Computed values

Task: estimate the HSE06 ΔSCF on r2SCAN+rVV10 geometries result for a C atom (in CHO2; bonded to H and 2 O) of reacted HCOOH (split into CHO2 (on In) and H (on O)) on OH-terminated bixbyite In2O3(111) with a bridging OH density of 3.4 nm⁻² (surface concentration Γ = 0.56 nm⁻²) (remark: other products may be lower; less sure, as electrons probably drifted into a level that the hole pulls down).
Answer: core-level C 1s binding energy (from the vacuum level of the adsorbate-free surface, calibrated to one measured line) 293.39 eV

Task: estimate the DFT (r2SCAN) result for one additional C atom incorporated in an amorphous Ru80P20 matrix (zero-point energy omitted, average of the model structures) (remark: not checked against measurements; for H in metallic glasses such barriers are mostly above the measured ones; a learned potential made the glass).
Answer: activation energy of permeation (per atom, from diamond) 1.91 eV and activation energy of diffusion 1.39 eV

Task: estimate the DD-RSH-CAM result for Br_Se in ordered ZnSe0.25S0.75 (space group P-43m, no. 215) (ordered phase of the alloy).
Answer: distance from the Br atom to its nearest neighbour, Zn (charge +1) 2.59 Å and displacement of the Br atom from the lattice site (charge +1) 0.00 Å

Task: estimate the ωB97M-V/SMD//B3LYP-D4 with no outer waters and a literature proton hydration energy result for the protolytic equilibrium [Ba(C2O4)(H2O)8] ⇌ H⁺ + [Ba(C2O4)(OH)(H2O)6]⁻ + H2O in aqueous medium (ligand, in any protonation state: oxalate) (remark: this method missed its lab check; the method's mean absolute error on like measurements is 4.1 log units).
Answer: pKa at 25 °C 16.0 and standard Gibbs energy of reaction at 25 °C 91.5 kJ/mol

Task: estimate the G0W0@ωB97X-D3(BJ)//ωB97X-D3(BJ) result for gaseous NbEtF4 (name: ethyltetrafluoroniobium) (remark: not checked against measurements).
Answer: binding energy of occupied level 13 (counted from the highest, with levels of like energy grouped) 21.0 eV, binding energy of occupied level 14 (counted from the highest, with levels of like energy grouped) 24.8 eV, binding energy of occupied level 15 (counted from the highest, with levels of like energy grouped) 35.6 eV and binding energy of occupied level 16 (counted from the highest, with levels of like energy grouped) 36.4 eV

Q: What does r2SCAN+rVV10//rev-vdW-DF2 give for the reaction HfH(cyclo[CCHCHCHCH])(Cp)* → HfH(cyclo[CCHCHCHCH])* + (Cp)* on Hf/N-terminated HfN(100) (remark: the same calculation in rev-vdW-DF2 missed its lab check)?
A: The activation barrier from the adsorbed reactant is 0.83 eV.

Task: estimate the HSE06 on r2SCAN geometries result for an O atom (bonded to 1 In, 2 Ga and 1 Zn at 1.95 to 2.28 Å) in amorphous In-Ga-Zn oxide (In:Ga:Zn = 2:3:1) (defect-free, quenched sample 4) (remark: such values missed their lab check; a learned potential made the glass).
Answer: quadrupole coupling C_Q of ¹⁷O -1.80 MHz

Q: What does PBE0-D3(BJ)//ωB97X-D3(BJ) give for the association complex formed by Sc(CH3)2Cl and Al(CH3)3 in the gas phase before they exchange ligands to yield Sc(CH3)3 and Al(CH3)2Cl (multiplicity: singlet) (remark: not checked against measurements)?
A: The enthalpy at 298 K relative to the separated reactants is -177.9 kJ/mol.

Task: estimate the PBEsol ΔSCF on r2SCAN+rVV10 geometries result for an N atom (bonded to 2 C and Hf, and to Ti of the surface; one of 3 alike) of intact adsorbed Hf(NEtMe)4 on clean TiN(100) slab (surface concentration Γ = 0.56 nm⁻²) (remark: its lab check passed, but had no case like this; the hole is probably overscreened in this small cell).
Answer: core-level N 1s binding energy (from the Fermi level, calibrated to one measured line) 399.20 eV and core-level N 1s binding-energy shift (relative to the substrate's own line) 1.76 eV

Q: What does DFT (LDA) give for calcium-doped wurtzite ZnO (25% of cation sites) ((0001)-oriented film at +3% biaxial strain, single Zn36Ca12O48 special quasirandom structure) (remark: not checked against measurements)?
A: The static permittivity perpendicular to c (at fixed strain) is 9.23 and the static permittivity along c (at fixed strain) is 11.76.

Task: estimate the r2SCAN on r2SCAN+rVV10 geometries result for the reaction Si-O + HBr → Si-Br + H-O of one molecule with one Si-O bond in glassy SiO_x at x = 1.75 (Si40O70 structural model) (scission of a representative 1.62 Å bond, with 4 O around the attacked silicon and 2 Si subtending 127° at the leaving oxygen) (remark: the same calculation in r2SCAN+rVV10 missed its lab check on reaction energies; the glass is a bond-switching model; the attacked bond doesn't fully break).
Answer: reaction energy (from the free gas and the empty glass, negative if favourable) 1.70 eV

Task: estimate the DFT (r2SCAN) result for the O_i–Y_La pair in hexagonal lanthanum oxide (charge -2, at a 4-fold site of O, C1 symmetry, local vibrational mode: the only one, mostly of atoms other than the defect's O) (remark: the structure may be metastable in r2SCAN).
Answer: share of the mode's kinetic energy (on an O 2.72 Å from the defect's O) 0.47, share of the mode's kinetic energy (on a nearby O, the higher in share of 2 such) 0.16, share of the mode's kinetic energy (on a nearby O, the lower in share of 2 such) 0.05 and share of the mode's kinetic energy (on the defect's O) 0.04

Q: What does HSE06 on r2SCAN geometries give for an O atom (bonded to 4 In; 3.77 Å from the defect) at interstitial H (charge +1; as a hydroxyl; nearest metals Ga at 2.4 Å, In at 2.8 Å, Ga at 2.8 Å, In at 3.0 Å and Ga at 3.1 Å) in amorphous In-Ga-O with In:Ga = 1:2 (remark: such values missed their lab check; a learned potential made the glass)?
A: The quadrupole coupling C_Q of ¹⁷O is 4.64 MHz.

Q: What does DFT (PBEsol) give for Ti diffusion along the coincidence interface between Cu (111) and the N-terminated (0001) face of WC-type TaN (coincidence-site match of 4:3 surface cells, θ = 30°, TaN strain -0.6%, -0.6%) (remark: the same calculation in r2SCAN missed its lab check; an idealized interface)?
A: The energy of the substitutional Ti above the most stable state of Ti there is 0.00 eV and the energy of the pair of substitutional Ti and a vacancy on Cu sites above the most stable state of Ti there is 0.24 eV.

Task: estimate the r2SCAN on HSE06 geometries result for the Mn_Ga–As_N pair in alpha-gallium nitride (q = +2, S = 1, approx. C3v).
Answer: net spin on all the As atoms -0.08 electrons, net spin on all the Ga atoms 0.10 electrons, net spin on all the Mn atoms 2.13 electrons and net spin on all the N atoms -0.15 electrons

Task: estimate the TASK on r2SCAN geometries result for F-43m GaAs containing 6.9×10²⁰ cm⁻³ of Mn_Ga defects (3.12% of Ga sites) (neutral impurities periodically arranged on sites of -43m symmetry, undoped crystal's r2SCAN cell dimensions, no spin-orbit interaction) (remark: the same calculation in HSE06 missed its lab check).
Answer: computed change in the band gap (undoped host with as many holes in jellium) 0.009 eV, rise of the absorption edge (undoped host with as many holes in jellium) 0.429 eV, optical effective mass (undoped host with as many holes in jellium) 0.402 m_e and unscreened plasma energy (undoped host with as many holes in jellium) 1.54 eV

Task: estimate the hybrid DFT (HSE06) result for a vanadium-for-Y substitution in cubic yttrium oxide (charge -1, spin 3/2, on the Y site with 6 O at a mean 2.28 Å, about S6 symmetry, nucleus: O with 3 Y at 2.22 to 2.28 Å and 1 V at 2.27 Å, 2.27 Å from the atom with the most spin, mean of 6 alike).
Answer: isotropic ¹⁷O hyperfine coupling a 1.23 MHz, axial ¹⁷O hyperfine coupling b (A∥ = a + 2b) 0.69 MHz, quadrupole coupling eQVzz/h of ¹⁷O -1.73 MHz, field-gradient asymmetry η 0.06, net spin on the atom (in its Voronoi cell) 0.033 electrons and net s spin on the atom (in its PAW sphere) -0.001 electrons

Task: estimate the r2SCAN ΔSCF result for the Ge_Zr–Ca_Zr pair in baddeleyite (zirconia) (charge -2, atom: Ge with 6 O at 1.82 to 2.08 Å, part of the defect) (remark: such values missed their lab check).
Answer: core-level Ge 2p binding-energy shift (relative to Ge on Zr's site at charge 0) -0.45 eV, initial-state part of the Ge 2p shift (relative to Ge on Zr's site at charge 0) -0.46 eV and final-state (screening) part of the Ge 2p shift (relative to Ge on Zr's site at charge 0) 0.01 eV

Q: What does rev-vdW-DF2 give for the band of the O-H stretch of hydrogen-bonded OH bonded to Si (one mode per cell) at the reacting site after the step Zr-O-H* + HfCl4 → Zr-O-HfCl3* + HCl (earlier: ZrCl4 binds at O-H and loses Cl as HCl, then H2O replaces the grafted group's Cl with OH, releasing HCl (three times)) on low-cristobalite SiO2(101) (single-silanol coverage: 4.9 nm⁻²) (1.6 nm² surface cell) (remark: not checked against measurements; the product may have lower forms)?
A: The infrared intensity (per cell, field normal to the surface) is 140 km/mol.

Task: estimate the DFT (r2SCAN) result for a freestanding NW (wire axis ∥ [0001], D = 0.45 nm) of Al3Ir (space group P6_3/mmc, no. 194) (8 atoms per unit cell, composition Al6Ir2, T = 300 K, transport along the wire axis) (remark: not checked against measurements; partly reconstructed from the ideal cut; magnetic here, unlike the bulk, perhaps spuriously; another spin state competes).
Answer: ballistic conductance 1.86 G₀, ballistic conductance per cross-sectional area 0.912 ×10¹⁵ S/m², ratio to the bulk's ballistic conductance per area 2.74, ratio to the bulk's conductivity (at the same constant relaxation time) 3.53 and share of the ballistic conductance in the majority spin channel 46 %

Q: What does LAK on r2SCAN geometries give for a Ga atom (bonded to 5 O; 2.53 Å from the defect) at an O vacancy (charge +2; the missing O was bonded to 1 In and 2 Ga; nearest metals Ga at 2.5 Å, In at 2.7 Å, In at 3.4 Å, Ga at 3.6 Å and Ga at 3.7 Å) in amorphous In-Ga oxide (In:Ga = 1:5) (remark: such values missed their lab check; a learned potential made the glass; includes a lasting rearrangement of the glass)?
A: The quadrupole coupling C_Q of ⁷¹Ga is 34.6 MHz.

Q: What does r2SCAN molecular dynamics give for the recoil ejection of W from the surface of (110)-oriented tungsten with 7.1 × 10¹⁴ fluorine atoms/cm² added to its bare surface (W launched straight out along the surface normal, E_recoil = 11.98 eV, 10×W-W + 2×W-F bonds, 1.55 Å under the highest atom, A = 0.85 nm², T = 0 K, one run)?
A: The angle of its flight from the normal (as the WF comes clear) is 39 degrees, the kinetic energy of its lateral motion (as the WF comes clear) is 0.26 eV, the kinetic energy of its rotation and vibration (as the WF comes clear) is 0.13 eV, the kinetic energy of the slab (as the WF comes clear) is 1.25 eV and the largest displacement in the slab (as the WF comes clear) is 0.54 Å.

Task: estimate the PBEsol ΔSCF on r2SCAN+rVV10 geometries result for a C atom (in C5H5; bonded to H and 2 C, and to Rh of the surface; one of 5 alike) of reacted RuCp2 (split into C5H5Ru (on Rh) and C5H5 (on Rh)) on clean Rh(111) (surface concentration Γ = 1.01 nm⁻²) (remark: its lab check passed, but had no case like this; other products may be lower).
Answer: core-level C 1s binding energy (from the Fermi level, calibrated to one measured line) 284.28 eV

Q: What does LAK ΔSCF on r2SCAN geometries give for an In atom (with a share of the trapped electrons; neighbours O at 2.06, 2.08, 2.19 and 2.52 Å; nearest metal In at 2.77 Å; 2.0 Å from the defect) at an O vacancy holding one H (charge -1; as H on metal; the missing O was bonded to 4 In; nearest metals In at 1.9 Å, In at 2.0 Å, In at 2.3 Å, In at 2.9 Å and Zn at 3.7 Å) in amorphous In-Zn-O with In:Zn = 5:1 (remark: not checked against measurements; a learned potential made the glass; it may ionize in a larger cell; metals trap two of the electrons, and in HSE06 such forms are almost never as stable as charge +1; without the cell's charged background, about 0.2 eV higher per unit of positive charge)?
A: The core-level In 3d binding-energy shift (relative to its element's mean in the defect-free film) is -0.77 eV.